{"compound": "gold monoselenide (AuSe)", "space_group": "#12", "method": "r2SCAN+D4", "bulk modulus [GPa]": 29}
{"compound": "Ge2As2Se", "space_group": "Cmc21", "method": "r2SCAN+rVV10", "bulk modulus [GPa]": 38}
{"compound": "Bi₂PtSr₄", "space_group": "#122", "system": "temperature: 900, bands: hse06, carriers: electrons, doping: 19", "method": "phonons at Γ and the response to a field (r2SCAN+rVV10)", "static permittivity, as AMSET was given it": 29.3, "polar phonon's effective energy [meV]": 11}
{"compound": "SnGa₄Zn₆Rb₄Sb₁₂", "space_group": "#217", "system": "temperature: 300", "method": "DFT (r2SCAN)", "lattice thermal conductivity along c at 300 K by the Boltzmann equation in r2SCAN [W/(m K)]": 2.12}